cubic W in No. 223; SG4; near-Fermi-level density of states (DOS, window half-width ≈ 0.4 eV) 0.429 states/eV per atom